DFT results

RPBE gives diffusion of the pair of substitutional F and a vacancy on N sites along the (10-12) twin boundary in WC-type TaN (remark: not checked against measurements) an energy barrier to migration along [12̄10] of 3.09 eV, an energy barrier to migration along [101̄1̄] of 4.68 eV, a lowest-direction migration energy relative to bulk of -0.33 eV and a migration barrier in the easiest direction minus the bulk's, plus the segregation energy of -5.20 eV.